Calculated properties

Compound & Symmetry & System & Theory & Remark & Result \\
\hline
ReSeS (rhenium sulfide selenide) & P$\bar{1}$ & - & r2SCAN+rVV10 & - & exfoliation energy 21.2 meV Å⁻²; E$_{exf}$ per atom 67 meV/atom; single-layer ionisation potential 5.73 eV \\
β-lithium phosphate & Pmn2$_1$ & Zn substitutional on Li, Wyck. 4b, frac. coords. 0.25 0.33 0.5 & r2SCAN with HSE06 band edges & further charges may be stable & emission FWHM at 300 K for hole capture in charge state -1 0.82 eV \\
Ag2CdGeTe2Se2 & C2 & (100) surface, ending in half a plane of Ag over Te & r2SCAN+rVV10 & - & γ$_{surf}$ 0.33 J/m2 \\
LiCrSi$_2$O$_6$ pyroxene(100) surface & P2$_1$/c & terminated by half a layer of O over O, Si, Si, O, 2 O and LiCr, from the bulk band edges & r2SCAN+U & - & IP 7.43 eV \\
Ca1 Cu1 Sb1 & P6$_3$/mmc & interstitial Sb & r2SCAN with HSE06 band edges & further charges may be stable & acceptor ionization energy (0/-1) 0.01 eV; acceptor level (0/-1) below E$_c$ 0.29 eV \\
Gd2 Ge1 O5(100) surface & Pnma & terminated by Ge over O, half a layer of O, half a layer of O and Gd, from the bulk band edges & r²SCAN & - & IP 6.16 eV \\
Dy1 O2 Rb1 & R$\bar{3}$m & N substitutional on O & r2SCAN with HSE06 band edges & 4f levels left out & acceptor ionization energy (0/-1) 2.43 eV; acceptor level (0/-1) below E$_c$ 2.65 eV \\
Al1 Mn1 S7 Y3(10$\bar{1}$0) surface & P6$_3$ & terminated by half a layer of Mn over S, from the bulk band edges & HSE06 & - & IP 5.56 eV \\
Ga0.875Mo0.125P & F-43m & random alloy & r²SCAN & - & mean Ga–P NN distance 2.37 Å; mean Mo–P NN distance 2.37 Å \\
monoclinic hafnia & - & pair made of a Nb substitutional on Hf and a Ca substitutional on Hf & r²SCAN & the host may rearrange around Ca_Hf–Nb_Hf(+1); the host may rearrange around Ca_Hf(0) & pair binding energy for Ca$_\text{Hf}^{×}$ + Nb$_\text{Hf}^{•}$ -> (Ca$_\text{Hf}$–Nb$_\text{Hf}$)$^{•}$ (energy cost of separating the pair) 0.13 eV \\
Al(OH)$_2$I·2H$_2$O(100) surface & C2/c & terminated by half a layer of H over H, from the bulk band edges & HSE06 & - & CBM depth below vacuum 0.73 eV \\
zincblende gallium arsenide & - & pair made of a S substitutional on As and an In substitutional on Ga & HSE06 & - & net magnetic moment of the defect with charge +1 0 μB \\
alpha-zinc metaphosphate & C2/c & N substitutional on O, crystallographic site 8f, atomic coordinates (0.15, 0.49, 0.46) & r2SCAN with HSE06 band edges & further charges may be stable & acceptor ionization energy (0/-1) 2.47 eV; acceptor level (0/-1) below E$_c$ 4.61 eV \\
Ag1 Dy3 Ge1 S7 & P6$_3$ & vacancy on the Ge sublattice & HSE06 & 4f levels left out & transition level (+2/0) above E$_v$ 1.11 eV; transition level (+2/0) below E$_c$ 1.82 eV; transition level (0/-2) above E$_v$ 1.41 eV; transition level (0/-2) below E$_c$ 1.51 eV; transition level (-2/-4) above E$_v$ 1.77 eV; transition level (-2/-4) below E$_c$ 1.15 eV \\
TiCr$_2$AlC$_2$ (chromium titanium aluminum carbide) & P6$_3$/mmc & neutral vacancy on the C sublattice, carbon-rich environment & r²SCAN & - & energy of formation with atoms fixed at their unrelaxed positions 1.63 eV; change in net magnetisation 0.9 μB \\
Sc$_2$Se$_3$ (scandium(III) selenide) & C2/m & Zn substitutional on Sc, 4g (0, 0.33, 0) & HSE06 & - & donor level (+1/0) above E$_v$ 0.01 eV; donor ionization energy (+1/0) 1.39 eV; acceptor ionization energy (0/-1) 0.01 eV; acceptor level (0/-1) below E$_c$ 1.39 eV \\